[r²SCAN] Si: the Si(001) surface with 1 As, 1 P, 1 Si and 2 H added, structure e21d1c: net change in energy since the start = -3.48 eV
[r²SCAN] HfO2: monoclinic HfO2 with 2 N added and 1 O removed, in charge state −2, structure f29f93: net change in energy since the start = -0.42 eV
[PBEsol] Al2O3: α-Al2O3 with 3 H added, in charge state +1, structure f5dcf3: net change in energy since the start = -2.10 eV
[PBEsol] SiO2: α-quartz with 1 N added and 2 O removed, in charge state +1, structure 90daf1: net change in energy since the start = -0.26 eV
[r²SCAN] In2O3: In2O3 with 4 O added, in charge state −2, structure 5d70bd: net change in energy since the start = -0.14 eV
[PBEsol] Ge: the Ge(001) surface with 1 O, 2 P and 2 H added, structure 0859b0: net change in energy since the start = -1.18 eV
[PBEsol] Cu: the Cu(111) surface with 1 F and 2 S added, structure 65e818: net change in energy since the start = 0.48 eV
[PBEsol] TiN: the TiN(001) surface with 2 O, 1 W and 3 H added, structure 8e690c: net change in energy since the start = -9.19 eV
[r²SCAN] GaN: the GaN(10−10) surface with 1 Ga and 4 H added, structure 77c06a: net change in energy since the start = -1.28 eV
[PBEsol] SiC: 4H-SiC with 2 N and 1 Si added, structure 83bdd6: net change in energy since the start = -1.12 eV